AuNa4I2Cl in P2/m | DFT-PBEsol | lowest optical phonon at the zone centre (negative if imaginary): 24.57 cm⁻¹ | mean electronic relative permittivity: 3.907 | long-wavelength refractive index (mean over directions): 1.976
spinel ZnGa2O4 in Fd-3m, +1.5% uniaxial strain along [110] | GFN1-xTB (tight binding) | lowest optical phonon at the zone centre (negative if imaginary): 60.58 cm⁻¹
La6LuScO2 in Fm-3m, +1% biaxial strain in the (001) plane, other dimensions held | DFT-HSE06 | lowest optical phonon at the zone centre (negative if imaginary): 46.89 cm⁻¹
Ce4Mn4SiGe3 in I4mm | DFT-r2SCAN | lowest optical phonon at the zone centre (negative if imaginary): 68.35 cm⁻¹
ZnAu4Ge2 in P4/mmm | DFT-PBEsol | lowest optical phonon at the zone centre (negative if imaginary): 17.66 cm⁻¹
MoWTaHf in Pmmm | DFT-PBEsol | lowest optical phonon at the zone centre (negative if imaginary): 118.1 cm⁻¹ | electron-phonon coupling constant λ: 0.766 | electrons' mean free path at 300 K: 4.734 nm
Zr2S2SeTe in P3m1 | r2SCAN+rVV10 | lowest optical phonon at the zone centre (negative if imaginary): 26.19 cm⁻¹
GaAgCd2Te4 in I-42m, constrained to the Mg2AgGaTe4 lattice | DFT-PBEsol | lowest optical phonon at the zone centre (negative if imaginary): 30.63 cm⁻¹
InV2 in I4/mmm, -2% biaxial strain parallel to (001) | DFT-HSE06 | lowest optical phonon at the zone centre (negative if imaginary): 166.8 cm⁻¹
Cs2MoOF5 in I4mm | DFT (LDA) | lowest optical phonon at the zone centre (negative if imaginary): 72.76 cm⁻¹
TaPt in Pmma, +1% uniaxial strain along [001] | DFT-PBEsol | lowest optical phonon at the zone centre (negative if imaginary): 67.22 cm⁻¹
rocksalt ZnO, strained +5.4% in shear between [110] and [001] | DFT-PBEsol | lowest optical phonon at the zone centre (negative if imaginary): 228.5 cm⁻¹
rocksalt SrO, +1.2% biaxial strain parallel to (110) | DFT-r2SCAN | lowest optical phonon at the zone centre (negative if imaginary): 191.0 cm⁻¹
AlHg2AgSe2S2 in Cm | DFT-PBEsol | lowest optical phonon at the zone centre (negative if imaginary): 20.77 cm⁻¹
Ag3H2F in I4/mmm | DFT-HSE06 | lowest optical phonon at the zone centre (negative if imaginary): -285.5 cm⁻¹
Pt2PdFe in P4/mmm, -0.75% uniaxial deformation along [110] | DFT-HSE06 | lowest optical phonon at the zone centre (negative if imaginary): 112.0 cm⁻¹
CoCN2 in P63/mmc, -3% (0001) biaxial strain, out-of-plane dimension fixed | DFT-HSE06 | lowest optical phonon at the zone centre (negative if imaginary): 74.44 cm⁻¹
Zn3Se2Te in Imm2 | PET-MAD-S 1.6 (machine-learned potential) | lowest optical phonon at the zone centre (negative if imaginary): 64.09 cm⁻¹
Cr5Mo in C2/m | DFT-PBEsol | lowest optical phonon at the zone centre (negative if imaginary): 170.7 cm⁻¹
beta-ZrSi in Cmcm | DFT-r2SCAN | lowest optical phonon at the zone centre (negative if imaginary): 160.2 cm⁻¹
ZnPd2Ni in Fm-3m | DFT-HSE06 | lowest optical phonon at the zone centre (negative if imaginary): 169.2 cm⁻¹
V2ZnO6 in Amm2, under 2 GPa | r2SCAN+D3(BJ) | lowest optical phonon at the zone centre (negative if imaginary): -33.45 cm⁻¹ | mean electronic relative permittivity: 3.874 | long-wavelength refractive index (mean over directions): 1.968
HfSi2GeO8 in Cmm2, at 1.5 GPa | DFT-r2SCAN | lowest optical phonon at the zone centre (negative if imaginary): 63.05 cm⁻¹ | mean electronic relative permittivity: 3.866 | long-wavelength refractive index (mean over directions): 1.966
SrO2 in Cmcm | r2SCAN+D3(BJ) | lowest optical phonon at the zone centre (negative if imaginary): 85.91 cm⁻¹ | mean electronic relative permittivity: 2.680 | long-wavelength refractive index (mean over directions): 1.637